Calculated properties

gaseous GeCl3(OH), name: trichloro(hydroxy)germane
functional: r2SCAN-D4//ωB97X-D3(BJ)
remark: not checked against measurements
vertical ionization energy: 11.13 eV
adiabatic ionization energy: 10.95 eV
vertical electron affinity: 0.35 eV
adiabatic electron affinity: 1.82 eV
anion vertical detachment energy: 3.47 eV

pair of neutral Ca and Cr atoms in vacuum, lowest-lying state found, unrestricted orbitals
functional: scalar-relativistic r2SCAN
net number of unpaired spins (0.5 Å apart): 0.00
net number of unpaired spins (0.6 Å apart): 0.00
net number of unpaired spins (0.7 Å apart): 0.00
net number of unpaired spins (0.8 Å apart): 0.00
net number of unpaired spins (0.9 Å apart): 2
net number of unpaired spins (1 Å apart): 2

monoclinic ZrO2 (P21/c), interstitial N, charge +2, spin 1/2, about C1 symmetry, nucleus: O with 1 N at 1.35 Å and 3 Zr at 2.24 to 2.46 Å, 1.35 Å from the atom with the most spin
functional: HSE06 hybrid DFT
net p spin on the atom (in its PAW sphere): 0.105 electrons

β-Si3N4, oxygen–vacancy defect pair (O_{N}–v_{N}), charge +1, spin 1/2, on the N site with 3 Si at a mean 1.73 Å and the N site with 3 Si at a mean 1.74 Å, about Cs symmetry, nucleus: N with 3 Si at 1.75 to 1.77 Å, 3.89 Å from the atom with the most spin
functional: r2SCAN on HSE06 geometries
remark: this charge is never the stable one; in a test radical the isotropic part was over 25% off the all-electron value
isotropic ¹⁴N hyperfine coupling a: 2.30 MHz
axial ¹⁴N hyperfine coupling b (A∥ = a + 2b): 0.26 MHz

an O vacancy near the interface of amorphous Al2O3 on amorphous In3GaZn2O8, 2.6 Å into the amorphous In3GaZn2O8 from interface 1
functional: TASK
remark: one site in one model; shallow levels aren't counted; the defect moves or rebonds away from this site; a lower structure may be missing
stable charge with the Fermi level at the VBM of amorphous In3GaZn2O8: 2 e
stable charge with the Fermi level at the CBM of amorphous In3GaZn2O8: 0.00 e

one Cu atom filling a single Ni vacancy 1.6 Å beneath the Ni/Si-terminated (010) facet of NiSi, cell edges b₀ < a₀ < c₀
functional: rev-vdW-DF2
remark: this method missed its lab check on pure metals
substitution energy (Cu taken from solid Cu, Ni returned to ferromagnetic solid Ni): 1.19 eV
segregation energy (from the like site 5.0 Å deep, negative if this site is favored): -0.09 eV

Cu2O(100) with a bridging OH density of 5.6 nm⁻², as a model of the native oxide on Cu, H2O adsorbed on a full inhibitor layer of butanethiol (bound by BuSH + OH* → C4H9S* + H2O; 5.6 per nm²), cell footprint 1.43 nm², gas pressure set to 10 Pa
functional: transition-state theory on ωB97M-V//r2SCAN+rVV10
remark: r2SCAN+rVV10 missed its lab check on layers' densities and losses
log10 of the equilibrium fractional coverage by the intact molecule, ignoring reactions (250 °C): -8.0

pristine Mo(110), I atom (bonded to C, and to 3 Mo of the surface) of intact adsorbed EtI, surface concentration Γ = 0.89 nm⁻²
functional: r2SCAN on r2SCAN+rVV10 geometries
remark: at best metastable, as a reacted form is lower
Bader charge of I (ground state): -0.14 e
Bader charge of I (with the core hole, counting its charge): 0.05 e
adsorbate's gain of Bader electrons with the core hole (which overstates the charge transfer): 0.82

NH2 on an a-HfO2 slab with a surface density of 6.7 F per nm², adsorbed as the whole molecule, 0.84 per square nanometre
functional: RPBE-D3//r2SCAN+rVV10
remark: not checked against measurements; one small patch, and a learned potential made the glass; the surface is metastable, as it has a lower form; a bond of the surface opens
adsorption energy (negative if bound): -1.15 eV

Cu adatom (single) on Cu(111), top layer Cu_3Sb in composition
functional: r2SCAN+rVV10
remark: not checked against measurements; the added element's arrangement is assumed
hopping diffusion barrier in the easiest direction: 0.262 eV
barrier for exchange with a surface atom: 0.735 eV

CCHCH(C)O adsorbed on Ru(0001)
functional: rev-vdW-DF2
net Bader charge on the adsorbate: -1.38 e
work function change on adsorption (one adsorbate per 1.02 nm²): -0.44 eV
highest harmonic wavenumber of the adsorbate: 3065 cm-1

4H-SiC(0001), with one H on each top Si atom, band of the Si-H stretch of SiH bonded to three C (4 modes per cell) at the reacting site after the step Si-H* + MoO2Cl2 → Si-MoO2Cl* + HCl, 1.0 nm² cell
functional: DFT (PBEsol)
remark: the product may have lower forms
harmonic wavenumber (intensity-weighted mean): 2140 cm-1

clean (100) surface of TiN, C atom (in C4F6; bonded to 2 F and 2 C; one of 2 alike) of reacted octafluorocyclobutane (split into C4F6 (on Ti) and 2 × F (on Ti)), surface concentration Γ = 0.86 nm⁻²
functional: r2SCAN ΔSCF on r2SCAN+rVV10 geometries
remark: its lab check passed, but had no case like this; other products may be lower
core-level C 1s binding energy (from the Fermi level, calibrated to one measured line): 291.19 eV

regular Si-Si bond with added H near the interface of nitrided SiO2 on Si(001), 1.2 Å from interface 1 on the Si side
functional: r2SCAN meta-GGA
remark: one site in one model; shallow levels aren't counted; the defect moves or rebonds away from this site
stable charge with the Fermi level at the VBM of Si: 1 e
stable charge with the Fermi level at the CBM of Si: -1 e

the aqueous cleavage of the B-O bond of [B(OH)3-OSiH3]⁻ (a cluster model of borosilicate glass) by HF with H3O⁺, 3 further explicit waters, etchant at 1 mol/L, its parts already together, dissociative path
functional: LC-ωPBE-D3(BJ)/SMD//B3LYP-D4
remark: this method missed its lab check; the change with temperature is unreliable
log10 of the Eyring rate per bond in s⁻¹ (80 °C, 1 mol/L of preassociated etchant): 7.5

bare CoSi2(111), ending in a Si-Co-Si trilayer, C atom (bonded to 4 Si of the surface) of reacted CF (split into C (on Si) and F (on Si)), coverage 0.91 per nm²
functional: PBEsol ΔSCF on r2SCAN+rVV10 geometries
remark: its lab check passed, but had no case like this; other products may be lower
core-level C 1s binding energy (from the Fermi level, calibrated to one measured line): 282.93 eV